DFT results

compound  system  functional  remark  core-level Hf 4f7/2 binding energy (from the vacuum level of the adsorbate-free surface, calibrated to one measured line) [eV]
clean monoclinic HfO<sub>2</sub>(-111) slab  surface Hf atom (bonded to 6 O, and to F of the adsorbate; 1.4 Å below the adsorbate-free surface's top heavy atom) beside intact adsorbed XeF2, coverage 0.76 per nm²  r²SCAN ΔSCF on r²SCAN+rVV10 geometries  its lab check passed, but had no case like this; its calibration, in a metal, may not carry over; at best metastable, as a reacted form is lower; less sure for a transition metal in a compound  21.75